{"formula": "Ga6P4AsSb", "sg": "Pm, #6", "case": "neutral Sb-on-Ga antisite defect (Sb_{Ga}) (site 4 of 6), 24-atom cell", "xc": "TASK", "calculated largest spacing between adjacent energy levels near the Fermi level [eV]": 0.360, "calculated E_gap (HOMO-LUMO) [eV]": 0.360}
{"formula": "AgZnCdAlS4", "sg": "I-4, #82", "xc": "DFT-LDA", "isotropic aggregate V_P [km/s]": 4.985, "transverse acoustic velocity v_T in polycrystalline form [km/s]": 2.281, "θ_D^el [K]": 278.1}
{"formula": "YHf5N6", "sg": "C2/m, #12", "xc": "r2SCAN meta-GGA", "cell parameter a [Å]": 5.604, "b-axis length [Å]": 9.701, "lattice parameter c [Å]": 5.613, "theoretical density [g/cm^3]": 12.30, "mean nearest-neighbor separation [Å]": 2.244, "lattice angle β of the conventional cell [deg]": 109.5}
{"formula": "TeSe", "sg": "P212121", "case": "(010) surface, 6.6 Å film", "expt.": "bulk Se0.5Te0.5 (alloy, P3121): optical gap 0.75 eV (approximate, nominal composition, optical absorption)", "xc": "GGA-PBEsol", "calculated bandgap energy [eV]": 0.54}